Calculated properties

We ran HSE on arsenic in an interstitial position in 1T-HfS<sub>2</sub> (remark: a lower state may be missing; the guest may have taken a host atom's site; not converged with the cell's size; this method missed its lab check) and found that its (+/3+) CTL above the VBM is 1.49 eV and its (+/3+) CTL below the CBM is 0.34 eV. We ran r2SCAN+rVV10 on SiMe4 adsorbed on bare Ir(111) (coverage 0.98 per nm², intact) (remark: this method missed its lab check) and found that its electronic adsorption energy ΔE<sub>ads</sub>, exothermic negative is -0.57 eV. We ran LAK + Boltzmann transport on fcc Rh(110) with one adsorbed F atom per cell (123 Å² surface cell) (remark: the same calculation in r2SCAN missed its lab check) and found that its non-specularity 1 − p of electron scattering (0 if specular) is 0.596, its one surface's contribution to (ρ − ρ<sub>0</sub>)d in a thick film, averaged over all current directions is 3.54 μΩ cm nm, its (ρ − ρ<sub>bulk</sub>)·d per surface of a thick film, current parallel to [1-10] is 2.85 μΩ cm nm, its (ρ − ρ<sub>bulk</sub>)·d per surface of a thick film, current parallel to [001] is 4.24 μΩ cm nm, its diffuse scattering cross section per defect is 8.9 Å² and its Δ(ρt) relative to the clean surface, per defect per nm² is 0.53 μΩ cm nm. We ran ωB97M-V/C-PCM//B3LYP-D4 on the cleavage of the Si–N bond by aqueous OH⁻ in the Si(NH<sub>2</sub>)<sub>3</sub>-N(CH<sub>3</sub>)<sub>2</sub> cluster model of SiCN (3 further explicit waters, etchant at 1 mol/L, associative path) (remark: this method missed its lab check; the change with temperature is unreliable; ωB97M-V's Si-N barriers are far below those from measured etch rates) and found that its per-bond log10 TST rate (rate in s⁻¹) for 1 M etchant at T = 80 °C is -0.1. We ran harmonic transition-state theory on RPBE//rev-vdW-DF2 on the reaction cyclo[CH2CH2CH2CH2CH2]* → cyclo[CH2CH2CH2CH2CH]* + H* on Si-terminated hexagonal MoSi2(10-11) (remark: the barrier may be too low, as DFT didn't follow the whole path; the reactant is unbound in this method, so this means little) and found that its 200 °C forward rate constant, log10(k/s⁻¹) is -6.1, its 300 °C forward rate constant, log10(k/s⁻¹) is -3.0 and its 400 °C forward rate constant, log10(k/s⁻¹) is -0.8. When an O atom (bonded to 3 In; to 3 In and 1 Ga without the defect; 2.95 Å from the defect) at an O vacancy holding one H (charge -1; as H on metal; the missing O was bonded to 3 In; nearest metals In at 1.6 Å, In at 2.1 Å, Ga at 3.1 Å, In at 3.5 Å and In at 3.6 Å) in amorphous In-Ga oxide (In:Ga = 1:1) is calculated with r²SCAN (remark: not checked against measurements; a learned potential made the glass; it may ionize in a larger cell; metals trap two of the electrons, and in HSE06 such forms are almost never as stable as charge +1; without the cell's charged background, about 0.2 eV higher per unit of positive charge; with the core hole its sign may differ), the initial-state chemical shift of the O 1s binding energy from its mean in the defect-free film is -0.38 eV and the O 1s binding energy shift in the initial-state approximation, relative to the same atom without the defect is -0.43 eV. When the band of the O-H stretch of weakly hydrogen-bonded OH bonded to two Hf (2 modes per cell) at the reacting site after the step O-H* + HfCl4 → O-HfCl3* + HCl on hydroxylated monoclinic HfO<sub>2</sub>(001) (bridging OH density 7.6 nm⁻²) (1.1 nm² cell) is calculated with GGA-PBEsol (remark: not checked against measurements; the product may have lower forms), the absolute IR intensity A per cell (E-field perpendicular to the surface) is 80 km/mol. We ran PBE0-D3(BJ)//ωB97X-D3(BJ) on the product complex of the gas-phase ligand exchange RuOF4 + AlCl3 → RuOClF3 + AlCl2F (singlet) (remark: not checked against measurements) and found that its relative enthalpy at 298 K (vs. separated reactants) is -156.5 kJ mol⁻¹. We ran ωB97M-V without VV10//ωB97X-D3(BJ) on gaseous PbF3 (name: lead trifluoride) (remark: not checked against measurements) and found that its isotropic static electronic polarizability is 6.50 Å³. When Ru on Co's site in CoSi2 (Fm-3m) is calculated with r²SCAN, the Bader charge on Ru is -1.60 e, the local magnetic moment on Ru is 0.0 μB, the relaxation volume ΔV<sub>rel</sub> is 7.1 Å³ and the closest Ru-Si contact is 2.41 Å. When Sn at the Σ5 (001) twist boundary in body-centred cubic Mo (substituting for Mo 0.4 Å from the boundary plane, one solute atom per 0.99 nm²) is calculated with r²SCAN (remark: this method missed its lab check), the segregation energy relative to a substitutional site in bulk Mo (negative = favorable segregation) is -0.54 eV. When an I atom (bonded to 3 Ru of the surface) of reacted HI (split into I (on Ru) and H (on Ru)) on Ru(0001) with one hcp-bound O atom per four top-layer Ru atoms (2×2 periodicity) (coverage 0.99 per nm²) is calculated with r2SCAN on r2SCAN+rVV10 geometries (remark: other products may be lower), the ground-state QTAIM charge of I is -0.10 e, the Bader atomic charge q(I) in the core-hole final state, hole charge counted is 0.13 e and the increase in the adsorbate's Bader electron population with the core hole (an overestimate of the charge transfer) is 0.77. We ran LDA on r2SCAN+rVV10 geometries on a free-standing (111) slab of cubic (Fm-3m) ZrO<sub>2</sub> with 5 cation layers (with 2 H2O taken up on each face per 45 Å² cell) (remark: not checked against measurements; the film left that phase as it relaxed, and what it became depends on the search; sensitive to the arrangement of H) and found that its absolute vacuum-level difference between the two surfaces is 0.20 eV. When NiAl (Pm-3m) (stoichiometric crystal) is calculated with PBEsol + transition-state theory with r2SCAN vibrations (remark: the same calculation in r2SCAN missed its lab check on diffusion in compounds; a lower path may exist), the E<sub>a</sub>(D<sub>f</sub>.u., 300 °C) for net transport of whole formula units, non-tracer is 3.30 eV, the common logarithm of the net-transport formula-unit diffusivity (not a tracer diffusivity) in cm²/s at 100 °C is -45.0, the common logarithm of the net-transport formula-unit diffusivity (not a tracer diffusivity) in cm²/s at 300 °C is -29.4 and the common logarithm of the net-transport formula-unit diffusivity (not a tracer diffusivity) in cm²/s at 400 °C is -25.1. We ran HSE06 ΔSCF on r2SCAN+rVV10 geometries on a C atom (in C7H5CoO2; bonded to H, 2 C and Co; one of 5 alike) of reacted CoCp(CO)2 (inserted into a surface Si-O bond) on dried a-SiO<sub>2</sub> with strained, exposed Si atoms and 1.4 free OH groups per nm² (coverage 0.69 per nm²) (remark: not checked against measurements; one small patch, and a learned potential made the glass; the surface is metastable, as it has a lower form; other products may be lower) and found that its core-level C 1s binding-energy shift (relative to C bonded to H, 2 C and Co in gaseous CoCp(CO)2) is 0.31 eV. We ran r2SCAN ΔSCF on r2SCAN+rVV10 geometries on a W atom (bonded to 6 F, and to O of the surface) of intact adsorbed WF6 on amorphous InGaZnO<sub>4</sub> surface at a coverage of 6.9 OH per nm² (coverage 0.86 per nm²) (remark: its lab check passed, but had no case like this; one small patch, and a learned potential made the glass; the surface is metastable, as it has a lower form; its calibration, in a metal, may not carry over; a bond of the surface opens; less sure, as electrons probably drifted into a level that the hole pulls down; functionals disagree widely; less sure for a transition metal in a compound) and found that its W 4f7/2 XPS peak position on a binding-energy scale zeroed at the adsorbate-free surface's vacuum level and calibrated with one measured line is 41.61 eV. When the reaction Si-N + H2O → Si-OH + H-N of one molecule with one Si-N bond in silicon-rich hydrogenated amorphous silicon nitride (SiN:H) with 13% H (modelled as Si52N56H16) (at one 1.81 Å bond picked for a low product, with the attacked Si bonded to 1 H, 2 N and 1 Si, and the leaving N to 3 Si at angles of 107° and 133° to the bond) is calculated with r2SCAN+rVV10 (remark: barely checked against measurements; the glass is a bond-switching model; probably about 0.2 eV too low, to judge by coupled cluster on molecules; includes a lasting rearrangement of the glass), the transition-state energy relative to the gas-phase molecule and pristine glass is 0.59 eV. When an O atom (bonded to 4 In; 3.10 Å from the defect) at interstitial H (charge -1; as H on metal; nearest metals Zn at 1.6 Å, In at 2.1 Å, In at 2.9 Å, In at 3.0 Å and In at 3.1 Å) in amorphous indium gallium zinc oxide with an atomic ratio of In:Ga:Zn = 4:2:3 is calculated with HSE06 on r2SCAN geometries (remark: such values missed their lab check; a learned potential made the glass; usually not the lowest form at this charge), the ¹⁷O NMR quadrupolar coupling parameter C_Q is -3.36 MHz. We ran r²SCAN on an O atom (bonded to 3 In and 1 Zn; 2.99 Å from the defect) at an O vacancy (charge 0; the missing O was bonded to 2 In and 1 Ga; nearest metals In at 1.7 Å, In at 1.8 Å, Ga at 2.4 Å, In at 3.0 Å and Ga at 3.4 Å) in amorphous In-Ga-Zn oxide (In:Ga:Zn = 3:2:1) (remark: not checked against measurements; a learned potential made the glass; with the core hole its sign may differ) and found that its initial-state chemical shift of the O 1s binding energy from its mean in the defect-free film is 0.03 eV and its O 1s binding energy shift in the initial-state approximation, relative to the same atom without the defect is 0.11 eV. We ran r2SCAN+rVV10 on magnesium-doped HfO<sub>2</sub>, monoclinic P21/c polymorph, 6.25% cation-site substitution, 3.12% of O sites vacant as compensation (clamped to the polar phase's (111) plane at +2% biaxial strain, in its own lowest orientation, one quasi-random Hf30Mg2O62 cell) (remark: not checked against measurements) and found that its mean static dielectric constant at fixed strain is 18.2, its static ε<sub>zz</sub> at fixed strain, z along the film normal, the long axis at about 55° and the twofold axis at about 55° to z, and z within the obtuse angle is 17.9, its one third of the trace of the optical dielectric tensor is 4.57, its minimum principal value of the static relative permittivity tensor at fixed strain is 15.5, its intermediate principal static dielectric constant at constant strain is 18.4 and its highest principal static relative permittivity at constant strain is 20.6. When the gas-phase reaction Ta(OtBu)5 + H2O → Ta(OH)(OtBu)4 + tBuOH is calculated with ωB97M(2)//PBE0-D3(BJ) (remark: not checked against measurements), the reaction enthalpy ΔH<sub>r</sub> at T = 298 K is 7.1 kJ mol⁻¹. When a freestanding 1.12-nm-thick (10-10)-oriented thin film of MoP (P-6m2, No. 187) (8 atomic layers, unlike faces with the top one P-terminated, with 9.7 F atoms/nm² adsorbed in an ordered layer on the top face) is calculated with PBEsol on rescaled r2SCAN geometries, the density of states at the Fermi energy per conductor atom is 0.540 states/(eV atom). When the gas-phase ion-pair formation e⁻ + TiMeCl3 → TiMeCl2⁺ + Cl⁻ + e⁻ is calculated with ωB97M-V//ωB97X-D3(BJ) (remark: not checked against measurements), the 0 K thermochemical limit for the reaction is 8.85 eV. We ran LAK on OTi<sub>6</sub> (P-31m, No. 162) (r2SCAN structure) and found that its ballistic conductance per unit area across the (0001) plane is 0.481 ×10¹⁵ S/m², its ballistic conductance per unit area across the (10-10) plane is 0.320 ×10¹⁵ S/m², its ballistic conductance per unit area across the (11-20) plane is 0.322 ×10¹⁵ S/m² and its ballistic conductance per unit area across the (10-11) plane is 0.444 ×10¹⁵ S/m².